Compound, Functional, Remark, Result
tetragonal Ba2ZrO4(001) on an orthorhombic dicalcium germanide (100) substrate, r²SCAN+rVV10, -, work of separation 1.17 J/m²; shortest distance across 2.19 Å; interface dipole -1.63 eV
B1 magnesium oxide (100) on a rhombohedral bismuth telluride (0001) substrate, r²SCAN+rVV10, -, work of separation 0.315 J/m²; shortest distance across 3.36 Å; interface dipole -0.320 eV
orthorhombic Ge2ON2(110) on an orthorhombic gadolinium scandate (110) substrate, r²SCAN+rVV10, -, work of separation 2.29 J/m²; shortest distance across 1.75 Å; interface dipole 0.924 eV
L12 VRh3(111) on a trigonal SrGeTeO6(11-20) substrate, r²SCAN+rVV10, this method failed a lab check: work of separation, work of separation 2.72 J/m²
cubic ScPt(110) on a NaCl-type potassium hydride (110) substrate, r²SCAN+rVV10, this method failed a lab check: work of separation, work of separation 0.930 J/m²
hexagonal sodium antimonide (0001) on a trigonal lanthanum oxide (0001) substrate, r²SCAN+rVV10, -, work of separation 0.507 J/m²; shortest distance across 2.25 Å; interface dipole -0.478 eV
orthorhombic lanthanum indate (100) on a cubic germanium(110) substrate, r²SCAN+rVV10, -, work of separation 1.49 J/m²; shortest distance across 1.85 Å; interface dipole -0.607 eV
CuPd(110)–rock salt-structured titanium nitride (001) interface, r²SCAN+rVV10, -, work of separation 2.46 J/m²; work of adhesion (at most twice the metal's surface energy) 2.46 J/m²; contact angle 74.9 degrees; spacing 2.23 Å
tetragonal germanium dioxide (100) on an orthorhombic silver metasilicate (001) substrate, r²SCAN+rVV10, -, work of separation 0.985 J/m²; shortest distance across 1.85 Å; interface dipole 2.48 eV
C2/m MgMoO4(110) on P4/nmm LaOF(100), r²SCAN+rVV10, -, work of separation 0.751 J/m²; shortest distance across 1.96 Å; interface dipole 1.29 eV
Ima2 Ba2In2O5(100) on Pnnm CaCl2(010), r²SCAN+rVV10, -, work of separation 1.24 J/m²; shortest distance across 2.13 Å; interface dipole -0.993 eV
cubic indium phosphide (110) on a cubic germanium telluride (110) substrate, r²SCAN+rVV10, -, work of separation 0.851 J/m²; shortest distance across 2.57 Å; interface dipole -0.174 eV
Fm-3m PbS(111) on P63/mmc Li3P(0001), r²SCAN+rVV10, -, work of separation 0.938 J/m²; shortest distance across 2.38 Å; interface dipole 0.822 eV
tetragonal AlInAs2(100) [zincblende (110)] on an orthorhombic K2PtS2(011) substrate, r²SCAN+rVV10, -, work of separation 0.418 J/m²; shortest distance across 2.74 Å; interface dipole 2.00 eV
Fm-3m NaCl(100) on Pm-3m ScF3(100), r²SCAN+rVV10, -, work of separation 0.420 J/m²; shortest distance across 2.25 Å; interface dipole -1.98 eV
R-3m Ba3Nb2O8(01-15) on C2/m Ga2O3(100), r²SCAN+rVV10, -, work of separation 1.09 J/m²; shortest distance across 1.94 Å; interface dipole -0.869 eV
Fm-3m YP(100) on Pmmn CuTe(001), r²SCAN+rVV10, -, work of separation 0.494 J/m²; shortest distance across 3.27 Å; contact potential -0.646 eV
face-centered cubic platinum(111) on a rhombohedral Bi2GeTe4(0001) substrate, r²SCAN+rVV10, this method failed a lab check: work of separation, work of separation 1.58 J/m²
half-Heusler HoNiSb(110) on a tetragonal copper indium sulfide (110) substrate, r²SCAN+rVV10, -, work of separation 1.45 J/m²; shortest distance across 2.29 Å; interface dipole -1.16 eV
P42/nmc ZrO2(100) on F-43m BN(110), r²SCAN+rVV10, -, work of separation 2.44 J/m²; shortest distance across 1.53 Å; interface dipole -2.71 eV
Ni(111) on Ga2O3(0001) (corundum structure), r²SCAN+rVV10, this method failed a lab check: a work of adhesion's change between two substrates, work of separation 1.45 J/m²; work of adhesion (at most twice the metal's surface energy) 1.45 J/m²; contact angle 114 degrees
"fcc copper(111) on a tetragonal Ti4O5(001) substrate, coincidence cell 2", r²SCAN+rVV10, -, work of separation 1.90 J/m²; shortest distance across 2.48 Å; contact potential 2.77 eV
orthorhombic platinum digermanide (110) on a cubic beryllium sulfide (110) substrate, r²SCAN+rVV10, this method failed a lab check: work of separation, work of separation 0.355 J/m²
D0a Cu3Al(001) on a hexagonal carbon(0001) substrate, r²SCAN+rVV10, -, work of separation 0.490 J/m²; shortest distance across 3.03 Å; contact potential 0.476 eV
I4/m Ta4N5(001) on Fm-3m TiN(100), r²SCAN+rVV10, -, work of separation 3.54 J/m²; shortest distance across 2.13 Å; contact potential -0.0774 eV
hexagonal SrAg5(0001) on an orthorhombic strontium zinc oxide (001) substrate, r²SCAN+rVV10, this method failed a lab check: work of separation, work of separation 1.43 J/m²
Pn-3m Cu2O(111) on I4/m Ba2CaWO6(101), r²SCAN+rVV10, -, work of separation 1.36 J/m²; shortest distance across 1.85 Å; interface dipole 2.65 eV
hexagonal Sc5Ge3(0001) on a cubic gallium phosphide (111)B substrate, r²SCAN+rVV10, this method failed a lab check: work of separation, work of separation 2.63 J/m²
zircon-type hafnium silicate (101) on a cubic magnesium selenide (100) substrate, r²SCAN+rVV10, -, work of separation 0.975 J/m²; shortest distance across 1.97 Å; interface dipole -1.27 eV
hexagonal Ta2GaC(0001) on a cubic xenon(111) substrate, r²SCAN+rVV10, this method failed a lab check: work of separation, work of separation 0.191 J/m²
"Pm-3m LaAlO3(110) on Fm-3m ZrO2(110), fit 2", r²SCAN+rVV10, -, work of separation 2.23 J/m²; shortest distance across 1.86 Å; interface dipole 1.74 eV
P21/c NdS2(100) on F-43m InP(100), r²SCAN+rVV10, -, work of separation 1.07 J/m²; shortest distance across 2.71 Å; interface dipole 0.252 eV